At the r2SCAN meta-GGA level, Mg5SeS3Te (space group Cm) shows a formation energy of -1.44 eV/atom.
At the GAM level, AgCo2Ni (space group P4mm, No. 99) (remark: doubtful: it includes the strain energy of another functional's geometry) shows a formation energy of 0.27 eV/atom.
At the r²SCAN+rVV10 level, AgLaSeTe (space group P21/c, No. 14) shows a formation energy of -1.42 eV/atom.
According to r²SCAN+rVV10, Ag3AuBi4Sr4 (space group P-43m, No. 215) has a formation energy of -0.68 eV/atom.
According to PET-OMAD-S (machine-learned potential), Sn4Ti6Zr (space group R-3m, No. 166) has a formation energy of -0.49 eV/atom.
According to N12, Ca2FN (space group Fd-3m, No. 227) (remark: doubtful: it includes the strain energy of another functional's geometry) has a formation energy of -1.92 eV/atom.
According to optPBE-vdW, Co2Ru4Ge2Si (space group Amm2) has a formation energy of -0.06 eV/atom.
At the MACE-MPA-0 (machine-learned potential) level, Ca4Cu2S5O (space group C2/m) shows a formation energy of -1.53 eV/atom.